Formula, Space group, System, Method, Remark, Surface energy [J/m2]
Ba2CaSeO6, Fm-3m, "(110) surface, 11.5 Å film", DFT-HSE06, -, 1.22
GaAl4N5(100) surface, I-4, 3.5 Å thick, DFT-r2SCAN, -, 3.74
niobium tetratelluride(100) surface, P4/mcc, 19.5 Å thick, DFT-HSE06, -, 0.12
Co2Cu3Al2(11-20) surface, R3m, 5.2 Å thick, DFT-PBEsol, -, 1.70
Sc3Cu2Al(101) surface, P4/mmm, 9.2 Å thick, DFT-PBEsol, -, 1.78
CoAgAl2(100) surface, I-4m2, 11.0 Å thick, DFT-r2SCAN, -, 1.64
V2Mn3Al, P4/mmm, "(101) surface, 8.2 Å film", DFT-PBEsol, doubtful, 3.14
La6GeSe5, C2/m, "(010) surface, 6.4 Å film", DFT-HSE06, doubtful: it includes the strain energy of another functional's geometry, 0.80